Q: What does r2SCAN+rVV10//rev-vdW-DF2 give for the reaction RhO(chd)* → Rh(chd)* + O* on Rh(100) (chd: 1,3-cyclohexadiene) (remark: the same calculation in rev-vdW-DF2 missed its lab check)?
A: The activation energy from the adsorbed reactant is 0.21 eV.

Q: What does r2SCAN+rVV10//rev-vdW-DF2 give for the reaction Ir(EtCp)(cod)* → Ir(cyclo[C(CHCH3)CHCHCHCH])(cod)* + H* on Ir(211) precovered with 7.7 O per nm² (1.82 nm² cell, cod: 1,5-cyclooctadiene) (remark: the same calculation in rev-vdW-DF2 missed its lab check on clean surfaces' barriers)?
A: The activation energy from the adsorbed reactant is 1.35 eV.